According to r2SCAN+rVV10, the reaction Mg-O + NH3 → Mg-NH2 + H-O of one molecule with one Mg-O bond in MgSiO3 in non-crystalline form (one 1.96 Å bond taken as typical, Mg (attacked, 4 O neighbours) and O (leaving, 1 Si and 3 Mg neighbours at 90°, 95° and 156° to the bond), once reacted) (remark: a learned potential made the glass; other bonds change too; the attacked bond doesn't fully break) has a Bader charge on the attacked Mg atom of 1.70 e, a Bader effective charge of the departing O atom of -1.56 e, a Bader charge of the molecule-derived N of -1.56 e and an AIM charge on the hydrogen atom being transferred of 0.65 e.